Task: estimate the r²SCAN result for orthorhombic Ca-Ag-Zn-Al compound CaAgZnAl2 (Imm2).
Answer: formation enthalpy -0.25 eV atom⁻¹

Task: estimate the WC result for monoclinic Lu4S4TeSe (C2/m).
Answer: formation enthalpy -1.97 eV atom⁻¹

Task: estimate the RPA@r²SCAN result for orthorhombic niobium molybdenum boride NbMoB2 (Amm2).
Answer: formation enthalpy -0.68 eV atom⁻¹

Task: estimate the vdW-DF2 result for tetragonal molybdenum titanium carbide Mo2TiC3 (I4/mmm).
Answer: formation enthalpy -0.25 eV atom⁻¹

Task: estimate the GGA-PBEsol result for WPt2Al (P4/mmm).
Answer: formation enthalpy -0.54 eV atom⁻¹

Task: estimate the GGA-PBEsol result for triclinic ZnGa2Se3Te (P1).
Answer: formation enthalpy -0.54 eV atom⁻¹

Q: What does r²SCAN give for monoclinic mercury tin bismuth arsenide Hg2Sn2Bi3As (C2)?
A: The formation enthalpy is 0.07 eV atom⁻¹.

Task: estimate the HSE06+D3(BJ) result for NaCl-type InSe (remark: doubtful: it includes the strain energy of another functional's geometry).
Answer: formation enthalpy -0.50 eV atom⁻¹
When InSe (phase not stated) is measured, the formation enthalpy is -118 kJ/mol (powder, 298.15 K, uncertainty 13 kJ/mol, auxiliary data not documented, oxygen combustion calorimetry).